Computed values

According to r2SCAN+rVV10, SrAg2Se2 in P-3m1 has a field gradient Vzz (Se) of 2.36 ×10²¹ V/m² and a field gradient's asymmetry (Se) of 0.00.

At the r2SCAN+rVV10 level, C18H16CoN14O2 in P-1 shows a mean Bader basin volume (Co) of 9.0 Å³, a mean Bader basin volume (C) of 8.9 Å³, a mean Bader basin volume (O) of 17.6 Å³, a mean Bader basin volume (N) of 15.2 Å³ and a mean Bader basin volume (H) of 4.6 Å³.

According to r2SCAN, AlNbHf in Imma has a calculated band gap of 0.00 eV.

At the GW (G₀W₀@r2SCAN) level, As2Se3 in R-3m shows a calculated band gap of 0.75 eV. In experiments on As2Se3 (amorphous), the optical gap is 1.8 eV (300 K, optical absorption).